First-principles data

| Compound | Space group | Theory | Result | experiment |
|---|---|---|---|---|
| VGaO3 | #148 | vdW-DF2 | largest on-site spin moment 1.781 Bohr magnetons | - |
| wurtzite SiGe | P63mc | HSE06@PBE | calculated energy gap 0.96 eV | Si0.5Ge0.5 (alloy, amorphous): optical gap 1.45 eV (film, hydrogenated a-Si,Ge:H, about 50 at.% Ge, glow discharge, Tauc plot) |